formula  symmetry  case  functional  remark  result
elemental silicon  -  Sn substitutional neighboring a Se substitutional (SnSi–SeSi), total magnetic moment 1 μB for q = +1 and 0 μB for q = 0  DD-r2SCAN  such barriers missed their lab check, and real ones can be far lower  ΔEb for e⁻ capture (Marcus), initial charge state +1 0.69 eV
gallium monoarsenide  -  Au-for-Ga substitution (AuGa), total magnetic moment 2 μB for q = 0 and 1 μB for q = -1  HSE06  the spin is unsure; such barriers missed their lab check, and real ones can be far lower  ΔEb for e⁻ capture (Marcus), initial charge state 0 1.52 eV; Marcus barrier for valence-band hole capture by the -1 charge state 0.19 eV
beta-trisilicon tetranitride  -  C-for-Si substitution neighboring a C-for-Si substitution (CSi–CSi), overall spin moment 0 μB when the defect charge is -2, 1 μB when it is -3, metastable arrangement when it is -2  DD-r2SCAN  it has rearranged away from the named sites; one charge is never the lowest (negative U); the carrier changes its orbital on the way; one vibration describes it poorly; such barriers missed their lab check, and real ones can be far lower  ΔEb for e⁻ capture (Marcus), initial charge state -2 0.22 eV
alpha-aluminum(III) oxide  -  As-for-O substitution (AsO), overall spin moment 0 μB when the defect charge is +3, 1 μB when it is +2, metastable arrangement when it is +3  HISS  it has rearranged away from the named sites; one charge is never the lowest (negative U); such barriers missed their lab check, and real ones can be far lower  ΔEb for e⁻ capture (Marcus), initial charge state +3 1.30 eV; classical barrier to hole trapping by the defect in charge state +2, from configuration-coordinate curves 0.48 eV; Marcus barrier for valence-band hole capture by the +2 charge state 0.18 eV
hexagonal lanthanum sesquioxide  P3̄m1  Cr-for-La substitution (CrLa), total magnetic moment 3 μB for q = 0 and 4 μB for q = -1  HSE06  other motions may carry the capture; the carrier changes its orbital on the way; one vibration describes it poorly; the host also self-traps holes; such barriers missed their lab check, and real ones can be far lower  Marcus barrier for valence-band hole capture by the -1 charge state 0.17 eV
bixbyite diindium trioxide  Ia3̄  Tc-for-In substitution (TcIn), In site type: 6 × O at mean 2.19 Å, spin polarization 2 μB at q = +2 and 3 μB at q = +1, metastable minimum used for q = +1  r2SCAN  the host also self-traps holes; from an extrapolated curve; such barriers missed their lab check, and real ones can be far lower  Marcus barrier for valence-band hole capture by the +1 charge state 0.01 eV
c-boron nitride  -  Cr-for-B substitution (CrB), total magnetic moment 3 μB for q = 0 and 4 μB for q = -1  DD-r2SCAN  the carrier changes its orbital on the way; such barriers missed their lab check, and real ones can be far lower  ΔEb for e⁻ capture (Marcus), initial charge state 0 0.78 eV
rutile TiO2  P42/mnm  Pt on Ti's site, net spin 1 μB at charge +1 and 0 μB at charge 0  HISS  the carrier changes its orbital on the way; depends on the cell's size; the host also self-traps holes; such barriers missed their lab check, and real ones can be far lower  Marcus barrier for valence-band hole capture by the 0 charge state 0.00 eV